Simulation summary

hydroxylated monoclinic HfO2(-111), with 2.3 terminal OH and 2.3 bridging OH per nm², Ti atom (bonded to 4 F, and to 2 O of the surface) of intact adsorbed TiF4, coverage 0.76 per nm² by r²SCAN ΔSCF on r²SCAN+rVV10 geometries (remark: not checked against measurements; less sure for a transition metal in a compound) => initial-state part of the Ti 2p3/2 shift (relative to Ti bonded to 4 F in gaseous TiF4) -0.48 eV
Zn(OH)(H₂O)₂-SeH + H₂O₂ reaction in water (Zn–Se bond oxidation, cluster model of ZnSe), 3 further explicit waters, etchant at 1 mol/L, multistep oxidation by ωB97M-V/SMD//B3LYP-D4 (remark: this method missed its lab check; probably too high, as this functional overestimates saddles with a long O-O bond; the metal has fewer neighbors than in many solids, so may react far more easily than its film; the metal may hold too few waters; ωB97M-V's barriers on metals are below measured ones) => Gibbs energy barrier at 25 °C (largest rise from the reactants or any minimum reached first) 116.9 kJ/mol, log10 of the Eyring rate per bond in s⁻¹ (25 °C, 1 mol/L of etchant) -7.7
amorphous In-Zn oxide (In:Zn = 2:1), O atom (bonded to 3 In and 1 Zn; 3.71 Å from the defect) at an O vacancy (charge 0; the missing O was bonded to 3 In and 1 Zn; nearest metals In at 1.7 Å, In at 2.2 Å, Zn at 2.3 Å, In at 2.7 Å and Zn at 3.4 Å) by HSE06 on r²SCAN geometries (remark: such values missed their lab check; a learned potential made the glass; it may ionize in a larger cell) => quadrupole coupling C_Q of ¹⁷O -2.21 MHz
hydroxylated α-Al2O3(0001), with 15.3 bridging OH per nm², N atom (in a molecule with no bond to the surface; bonded to 2 C and Si; accepting an H bond from O) of intact adsorbed SiMe3(NEt2), coverage 0.73 per nm² by r²SCAN+rVV10 => bond length N-C 1.47 Å, bond length N-Si 1.76 Å, hydrogen-bond length from H to its acceptor (accepted from O) 2.12 Å, height above the adsorbate-free surface's top heavy atom 3.0 Å
α-cristobalite SiO₂(101) surface with 4.9 single silanol groups per nm², C atom (in a molecule with no bond to the surface; bonded to 3 H and C; one of 2 alike) of intact adsorbed HNEt2, coverage 0.61 per nm² by HSE06 ΔSCF on r²SCAN+rVV10 geometries (remark: its lab check passed, but had no case like this; at best metastable, as a reacted form is lower) => core-level C 1s binding energy (from the vacuum level of the adsorbate-free surface, calibrated to one measured line) 290.51 eV
an extra Br atom in amorphous Ti37Al27C36, mean over cells, most stable site half filled in equilibrium with ideal Br2 gas by PBEsol on rescaled r²SCAN geometries (remark: not checked against measurements; a most stable site has a host atom moved to another place, and a lower one may have been missed; a site's energy may be too low, if the glass itself settled; the glass itself settled at a site, which makes this unsure; a learned potential made the glass) => log10 of the gas pressure in bar (25 °C) 0.4, log10 of the gas pressure in bar (100 °C) 2.2, log10 of the gas pressure in bar (400 °C) 5.2
the aqueous oxidation of the Si-Ge bond of SiH2(OH)-GeH3 (a cluster model of SiGe) by H2O2 with NH3, 3 further explicit waters, etchant at 1 mol/L, its parts already together, multistep oxidation by LC-ωPBE-D3(BJ)/SMD//B3LYP-D4 (remark: this method missed its lab check; the change with temperature is unreliable; ωB97M-V's barriers for Ge and SiGe are far above those from measured etch rates) => log10 of the Eyring rate per bond in s⁻¹ (80 °C, 1 mol/L of preassociated etchant) 1.6
cubic Al₃Li [Pm3̄m], complex formed by a missing lithium atom and a nitrogen interstitial defect by LAK + defect scattering theory (remark: not checked against measurements) => residual resistivity in the dilute limit 10.1 μΩ cm per at.%
YAG (yttrium aluminium garnet) [Ia3̄d], selenium-for-oxygen substitution, in the growth that favours it most, with chemical potentials relative to the elements of 0 eV for Se and -3.04 eV for O by r²SCAN with HSE06 band edges (remark: an unsure finite-size correction; not checked against measurements) => formation energy with Fermi level at valence band top (charge +6) -5.01 eV, formation energy with Fermi level at valence band top (charge +5) -4.50 eV, formation energy with Fermi level at valence band top (charge +4) -4.11 eV, formation energy with Fermi level at valence band top (charge +3) -2.13 eV
F-decorated V_As near the interface between Al₂O₃ and cation-terminated In₀.₅Ga₀.₅As(001), 7.9 Å into the In0.5Ga0.5As from interface 1, the upper cation-terminated (001) face of In0.5Ga0.5As against Al2O3 by HISS (remark: one site in one model; not checked against measurements) => binding energy (positive if bound) relative to a free F atom (charge +1 before and after) 4.30 eV, binding energy (positive if bound) relative to a free F atom (charge 0 before and after) 5.08 eV, binding energy (positive if bound) relative to a free F atom (Fermi level at the VBM of In0.5Ga0.5As) 5.12 eV, binding energy (positive if bound) relative to a free F atom (Fermi level at mid-gap of In0.5Ga0.5As) 4.70 eV, binding energy (positive if bound) relative to a free F atom (Fermi level at the CBM of In0.5Ga0.5As) 4.95 eV
cubic C (carbon) [Fd3̄m], zirconium at a substitutional site, in its lowest form at each charge by r2SCAN => relaxation volume (charge +1, Fermi level at the valence band top) 16.2 Å³, relaxation volume (charge +1, Fermi level at the conduction band bottom) 17.0 Å³, slope of the formation energy with tensile biaxial strain in the (001) plane (charge +1, Fermi level at the valence band top, minimum over orientations) -834 meV/%, slope of the formation energy with tensile biaxial strain in the (001) plane (charge +1, Fermi level at the valence band top, maximum over orientations) -805 meV/%, slope of the formation energy with tensile strain under uniaxial stress along [110] (charge +1, Fermi level at the valence band top, minimum over orientations) -571 meV/%, slope of the formation energy with tensile strain under uniaxial stress along [110] (charge +1, Fermi level at the valence band top, maximum over orientations) -252 meV/%
Si(111) with one Cl on each top Si atom, etch step (*Si)2SiCl2 → the surface without it + SiCl2(g) (SiCl2 leaving; once the site has reacted with 1 Cl2), 1.15 nm² cell by rev-vdW-DF2//r²SCAN+rVV10 (remark: r2SCAN+rVV10 missed its lab check on desorption; an adsorbed atom starts beneath the surface; includes the strain of a crowded layer; other bonds change too) => desorption energy of the gaseous product 0.10 eV
the aqueous oxidation of the Si-Ge bond of Si(GeH3)2(OH)-GeH3 (a cluster model of SiGe) by H2SO5, 3 further explicit waters, etchant at 1 mol/L, its parts already together, multistep oxidation by PBE0-D3(BJ)/SMD//B3LYP-D4 (remark: this method missed its lab check; the change with temperature is unreliable; ωB97M-V's barriers for Ge and SiGe are far above those from measured etch rates) => log10 of the Eyring rate per bond in s⁻¹ (80 °C, 1 mol/L of preassociated etchant) -0.5, log10 of the Eyring rate per bond in s⁻¹ (130 °C, 1 mol/L of preassociated etchant) 0.1
gaseous TeMe(NiPr2), name: (diisopropylamido)(methyl)tellurium by ωB97M-V without VV10//ωB97X-D3(BJ) (remark: not checked against measurements) => mean static electronic polarizability 20.3 Å³
β-trisilicon tetranitride, complex formed by a titanium-for-silicon substitution and a carbon-for-silicon substitution, charge -1, spin 1/2, about Cs symmetry, nucleus: N with 1 C at 1.34 Å, 1 Si at 1.71 Å and 1 Ti at 1.99 Å, 1.99 Å from the atom with the most spin by HSE06 (remark: the sign means little, as η is near 1) => quadrupole coupling eQVzz/h of ¹⁴N 3.23 MHz, field-gradient asymmetry η 0.94
the gas-phase ligand exchange Rh(hfac)(CO)2 + AlH(CH3)2 → RhH(CO)2 + Al(hfac)(CH3)2, hfac: hexafluoroacetylacetonate by transition-state theory with Eckart tunneling on ωB97M-V//ωB97X-D3(BJ) (remark: not checked against measurements; overstated, as the saddle lies below the reactants) => log10 of the rate constant in cm³ molecule⁻¹ s⁻¹ (100 °C, high-pressure limit) -11.7, log10 of the rate constant in cm³ molecule⁻¹ s⁻¹ (200 °C, high-pressure limit) -12.5, log10 of the rate constant in cm³ molecule⁻¹ s⁻¹ (300 °C, high-pressure limit) -12.9, log10 of the rate constant in cm³ molecule⁻¹ s⁻¹ (400 °C, high-pressure limit) -13.2
reactant complex of the gas-phase protolysis TiCpCl3 + N2H4 → Ti(NH2NH)CpCl2 + HCl, singlet by PBE0-D3(BJ)//ωB97X-D3(BJ) (remark: not checked against measurements) => enthalpy at 298 K relative to the separated reactants -44.6 kJ/mol
pristine (101) facet of anatase TiO₂, ligand transfer O* + CCl4 → O-CCl3* + Cl*, which hands Cl to a top Ti atom (originally bonded to 5 O), 1.55 nm² cell by r²SCAN+rVV10 (remark: the saddle may be that of another motion) => zero-point correction to the activation barrier (from the adsorbed state) -0.01 eV, zero-point correction to the transition-state energy (relative to the separated reactants) 0.01 eV
hexagonal lanthanum(III) oxide [P3̄m1], manganese interstitial defect by HSE06 => distance from the Mn atom to its nearest neighbour, O (charge +5) 1.93 Å, distance from the Mn atom to its nearest neighbour, O (charge +4) 1.77 Å, distance from the Mn atom to its nearest neighbour, O (charge +3) 1.93 Å, distance from the Mn atom to its nearest neighbour, O (charge +2) 2.01 Å, distance from the Mn atom to its nearest neighbour, O (charge +1) 1.97 Å, distance from the Mn atom to its nearest neighbour, O (charge -1) 1.82 Å
wurtzite GaN [P63mc], Sb on Ga's site, charge +1, 1 unpaired electron, no free-carrier scattering, 1e20 defects/cm³, averaged over directions by PBEsol (partly with r²SCAN force constants) + T-matrix and Boltzmann transport (remark: the same calculation in r2SCAN missed its lab check on dopants that give free carriers; the defect's scattering is probably a little low; leaves out scattering by the defect's spin or reorientation) => lattice thermal conductivity at 200 K 102 W/(m K), lattice thermal conductivity at 400 K 66.6 W/(m K), lattice thermal conductivity at 600 K 50.4 W/(m K)
ordered Hf₀.₅Zr₀.₅O₂ [Pc], complex formed by a titanium-for-hafnium substitution and a lanthanum-for-hafnium substitution, an ordered alloy, in its lowest form at each charge by DD-r²SCAN (remark: not checked against measurements) => lowest principal value of the elastic dipole (positive if it expands the crystal) (charge -1, Fermi level at the valence band top) 11.5 eV, middle principal value of the elastic dipole (positive if it expands the crystal) (charge -1, Fermi level at the valence band top) 14.0 eV, highest principal value of the elastic dipole (positive if it expands the crystal) (charge -1, Fermi level at the valence band top) 23.4 eV
clean (1̄11) facet of m-ZrO₂, band of the symmetric N-C stretch of CH3 bonded to N (one mode per cell) at the reacting site after the step SiMe3(NMe2) → SiMe3* + NMe2*, 1.3 nm² cell by rev-vdW-DF2 (remark: not checked against measurements; the product may have lower forms) => infrared intensity (per cell, field normal to the surface) 46 km/mol
the reaction CHC(C)CHCHC* → CHCCHCHC* + C* on Al-terminated Ni2Al3(10-11) by harmonic transition-state theory on RPBE//rev-vdW-DF2 => log10 of the forward rate constant in s⁻¹ (200 °C) 0.4, log10 of the forward rate constant in s⁻¹ (300 °C) 2.6, log10 of the forward rate constant in s⁻¹ (400 °C) 4.1, log10 of the backward rate constant in s⁻¹ (300 °C, per site at unit coverages) -3.4
gas-phase dissociative electron attachment e⁻ + BMe3(thf) → BMe2(thf)⁻ (as loosely held pieces) + CH3, thf: tetrahydrofuran by PBE0-D3(BJ)//ωB97X-D3(BJ) (remark: not checked against measurements) => thermochemical threshold energy at 0 K 4.34 eV
AlN (aluminium nitride), complex formed by a titanium-for-aluminum substitution and a silicon-for-aluminum substitution, charge 0, spin 1, about C1 symmetry, nucleus: N with 3 Al at 1.84 to 1.85 Å and 1 Ti at 2.18 Å, 2.18 Å from the atom with the most spin by HSE06 => principal ¹⁴N hyperfine value (smallest in size) -1.97 MHz, principal ¹⁴N hyperfine value (middle in size) -2.49 MHz, principal ¹⁴N hyperfine value (largest in size) -2.98 MHz, core-polarization part of the isotropic ¹⁴N hyperfine coupling -0.04 MHz
HfO₂ on In₃GaZn₂O₈ (both amorphous), In atom (bonded to 5 O at 2.09 to 2.25 Å; 2.4 Å from the defect's centre; 0.5 Å into the amorphous In3GaZn2O8 from the interface) at an O vacancy with added 2 H (charge +4; 2.1 Å into the amorphous In3GaZn2O8 from the interface) in a stack by HSE06 ΔSCF (remark: atoms' shifts narrowly missed their lab check; one small model of the interface; includes a wider rearrangement of the stack; the passivant doesn't stay bonded at the defect) => core-level In 3d binding-energy shift (relative to the same atom without the defect) 1.43 eV
clean Au(111) surface, Cl atom (in ClMoO2; bonded to Mo) of the adsorbed product of the step MoO2Cl2 → MoO2Cl* + Cl*, coverage 0.86 per nm² by RPBE ΔSCF on r²SCAN+rVV10 geometries (remark: its lab check passed, but had no case like this; the real surface's full reconstruction is left out; the product may have lower forms) => core-level Cl 2p3/2 binding energy (from the Fermi level, calibrated to one measured line) 198.31 eV
one B atom on free-standing monolayer h-BN with a four-atom hole (one B and its three neighbours), at the transition state for passing through by RPBE-D3(0) on r²SCAN+rVV10 geometries (remark: bonds of the sheet break open; changing places with one of the sheet's atoms may be far easier) => net spin moment 1 μB
bare rutile GeO2(110), etch step CF3I(g) → CF3 (on 1 O) + I (on 1 Ge) (CF3I breaking its C-I bond), 1.07 nm² cell by transition-state theory on r²SCAN+rVV10 (remark: not checked against measurements; sensitive to the slab's thickness) => log10 of the rate of crossing the barrier in s⁻¹ (from the gas at 1 Torr, per free site, 250 °C) -8.3, log10 of the rate of crossing the barrier in s⁻¹ (from the gas at 1 Torr, per free site, 600 °C) -4.3, log10 of the rate constant of crossing the barrier in s⁻¹ (from the adsorbed state, 25 °C) -16.1, log10 of the rate constant of crossing the barrier in s⁻¹ (from the adsorbed state, 250 °C) -3.8, log10 of the rate constant of crossing the barrier in s⁻¹ (from the adsorbed state, 600 °C) 2.8
2H-MoS₂ (space group P63/mmc) with Tc replacing 4.17% of the Mo atoms (7.7×10²⁰ cm⁻³), bulk layered crystal, periodic array of neutral dopants, at the undoped r2SCAN+rVV10 lattice, site symmetry mm2, no spin-orbit coupling by LAK on r²SCAN+rVV10 geometries (remark: not checked against measurements; another form is close in energy, and other methods may prefer it) => calculated mean energy of the majority-spin Tc d level in the gap (above the valence band edge) 0.58 eV, calculated bottom of the majority-spin Tc d level in the gap (above the valence band edge) 0.42 eV, calculated top of the majority-spin Tc d level in the gap (above the valence band edge) 0.65 eV, filling of the majority-spin Tc d level in the gap 100 %, share on Tc of the majority-spin Tc d level in the gap 30 %
non-crystalline Y₂O₃, one H2 molecule by transition-state theory on PBE0-D3(BJ) on r²SCAN+rVV10 geometries (remark: not checked against measurements; a learned potential made the glass; for the intact gas, which may also react with the glass; uncertain by an order of magnitude or more; a real film may be far more permeable; in some cells counted from a lower form of the glass, or a lower path may be missing) => log10 of the permeability in mol/(m s Pa) (dilute gas, 25 °C, median over 5 cells) -38.6, log10 of the permeability in mol/(m s Pa) (dilute gas, 200 °C, median over 5 cells) -29.4, log10 of the permeability in mol/(m s Pa) (dilute gas, 400 °C, median over 5 cells) -24.8
amorphous InGaZnO_x (In/Ga/Zn molar ratio 10/1/1), O atom (neighbours Ga at 1.90 Å (which has 4 O), Zn at 2.03 Å (5 O), In at 2.20 Å (3 O), In at 2.29 Å (5 O); 4.51 Å from the defect) at an O vacancy holding one H (charge 0; as H on metal; the missing O was bonded to 3 In and 1 Ga; nearest metals Ga at 1.8 Å, In at 2.3 Å, In at 2.5 Å, In at 2.8 Å and In at 3.5 Å) by LAK on r²SCAN geometries (remark: not checked against measurements; a learned potential made the glass; it may ionize in a larger cell; this form is never the stable one in HSE06) => isotropic ¹⁷O hyperfine coupling -48.0 MHz, principal ¹⁷O hyperfine value (smallest in size) -37.8 MHz, principal ¹⁷O hyperfine value (middle in size) -38.2 MHz, principal ¹⁷O hyperfine value (largest in size) -68.0 MHz